Computed values

According to WC, the PtFeSi2 (0 0 1) surface (P21) (4.7 Å thick layer) (remark: doubtful) has an ionization potential (IP) of 5.05 eV.
According to r2SCAN, a sheet of LiAgReI6 (R3) (1 layer) has an ionization potential (IP) of 5.95 eV.
According to TPSS, the beta-pentalithium aluminate (0 1 0) surface (12.8 Å thick layer) has an ionization potential (IP) of 4.77 eV.
According to r2SCAN, the zinc blende SnGe (1 1 0) surface (d_slab = 10.8 Å, hydrogen termination) has an ionization potential (IP) of 4.56 eV.